Simulation summary

Within HSE06, the complex formed by a C dopant on an O site and a Ca dopant on a Hf site in monoclinic HfO<sub>2</sub> (charge 0, spin 1, on the O site with 3 Hf at a mean 2.08 Å, about C1 symmetry, nucleus: Hf with 6 O at 2.02 to 2.28 Å and 1 C at 2.51 Å, 2.51 Å from the atom with the most spin) is found to have a net spin on the atom (in its Voronoi cell) of 0.080 electrons, a net s spin on the atom (in its PAW sphere) of 0.002 electrons, a net p spin on the atom (in its PAW sphere) of 0.005 electrons and a net d spin on the atom (in its PAW sphere) of 0.051 electrons.
Within HSE06, the complex formed by a P dopant on a Si site and a Ti dopant on a Si site in 4H-SiC (4H polytype, charge 0, spin 1/2, on the quasi-cubic site of Si and the quasi-cubic site of Si, about C1 symmetry, nucleus: Ti with 4 C at 2.02 to 2.11 Å, part of the defect and with the most spin) is found to have a net spin on the atom (in its Voronoi cell) of 0.812 electrons, a net s spin on the atom (in its PAW sphere) of 0.008 electrons, a net p spin on the atom (in its PAW sphere) of 0.005 electrons and a net d spin on the atom (in its PAW sphere) of 0.750 electrons.
A Mn dopant on a Si site in zinc-blende Si<sub>0.5</sub>Ge<sub>0.5</sub> (F-43m, no. 216) (an ordered alloy, charge +1, spin 1, about Td symmetry, nucleus: Si with 4 Ge at 2.40 Å, 6.79 Å from the atom with the most spin, mean of 12 alike) was studied in PBEsol on HSE06 geometries (remark: may be spin-contaminated), where its net spin on the atom (in its Voronoi cell) equals -0.004 electrons.
Within DD-PBE0 on HSE06 geometries, the complex formed by an In dopant on a Sn site and an In dopant on a Sn site in rutile SnO<sub>2</sub> (charge 0, spin 1, about Cs symmetry, nucleus: Sn with 6 O at 2.05 to 2.08 Å, 7.4 Å from the atom with the most spin, mean of 2 alike) is found to have a net spin on the atom (in its Voronoi cell) of 0.000 electrons.
Within r²SCAN on HSE06 geometries, the complex formed by a C dopant on an O site and a C dopant on an O site in monoclinic ZrO<sub>2</sub> (charge -1, spin 1/2, on the O site with 4 Zr at a mean 2.21 Å and the O site with 3 Zr at a mean 2.09 Å, about C1 symmetry, nucleus: Zr with 6 O at 2.11 to 2.21 Å and 1 C at 2.41 Å, 2.95 Å from the atom with the most spin) (remark: this charge is never the stable one) is found to have a net spin on the atom (in its Voronoi cell) of 0.069 electrons.
Within HSE06, a Cd dopant on a Ga site in GaN (charge 0, spin 1/2, about Cs symmetry, nucleus: Cd with 4 N at 2.14 to 2.26 Å, part of the defect, 2.26 Å from the atom with the most spin) is found to have a net spin on the atom (in its Voronoi cell) of 0.041 electrons, a net s spin on the atom (in its PAW sphere) of -0.016 electrons, a net p spin on the atom (in its PAW sphere) of 0.023 electrons, a net d spin on the atom (in its PAW sphere) of 0.041 electrons and a net f spin on the atom (in its PAW sphere) of 0.003 electrons.
Ti on Al's site next to Y on Al's site in wurtzite AlN (P63mc) (charge 0, spin 1/2, about Cs symmetry, nucleus: Y with 5 N at 2.16 to 2.90 Å, part of the defect, 3.14 Å from the atom with the most spin) was studied in HSE06, where its net spin on the atom (in its Voronoi cell) equals 0.024 electrons, its net p spin on the atom (in its PAW sphere) equals 0.004 electrons, its net d spin on the atom (in its PAW sphere) equals 0.022 electrons and its net f spin on the atom (in its PAW sphere) equals 0.003 electrons.
Interstitial H in ZrSiO4 (I41/amd) (charge 0, spin 1/2, about C1 symmetry, nucleus: Zr with 8 O at 2.16 to 2.34 Å and 1 H at 2.53 Å, with the most spin) was studied in DD-PBE0 on HSE06 geometries (remark: this charge is never the stable one), where its net spin on the atom (in its Voronoi cell) equals 0.724 electrons.
Au on Ga's site in zinc-blende GaAs (F-43m) (charge +1, spin 3/2, about C3v symmetry, nucleus: Ga with 4 As at 2.45 to 2.46 Å, 4.03 Å from the atom with the most spin, mean of 6 alike) was studied in DD-PBE0 on HSE06 geometries (remark: the ground state is unsure), where its net spin on the atom (in its Voronoi cell) equals 0.017 electrons.
A Co dopant on a Si site in Si<sub>2</sub>N<sub>2</sub>O (Cmc2<sub>1</sub>, no. 36) (charge 0, spin 5/2, about C1 symmetry, nucleus: Co with 1 O at 1.78 Å and 3 N at 1.81 to 1.84 Å, part of the defect and with the most spin) was studied in PBEsol on HSE06 geometries, where its net spin on the atom (in its Voronoi cell) equals 2.946 electrons.
The complex formed by a N dopant on a P site and a Si dopant on a Ga site in GaP (charge 0, spin 1/2, about Cs symmetry, nucleus: Ga with 1 N at 2.12 Å and 3 P at 2.39 to 2.41 Å, 3.29 Å from the atom with the most spin) was studied in HSE06 (remark: probably depends on the cell's size), where its net spin on the atom (in its Voronoi cell) equals 0.058 electrons, its net s spin on the atom (in its PAW sphere) equals 0.014 electrons, its net p spin on the atom (in its PAW sphere) equals 0.022 electrons and its net d spin on the atom (in its PAW sphere) equals 0.002 electrons.
Within HSE06, the complex formed by a Be dopant on a Ga site and a F dopant on an O site in beta-Ga<sub>2</sub>O<sub>3</sub> (charge +1, spin 1/2, on the Ga site with 4 O at a mean 1.84 Å and the O site with 3 Ga at a mean 1.91 Å, about C1 symmetry, nucleus: F with 1 Be at 1.71 Å, part of the defect, 2.63 Å from the atom with the most spin) is found to have a net spin on the atom (in its Voronoi cell) of 0.008 electrons and a net p spin on the atom (in its PAW sphere) of 0.007 electrons.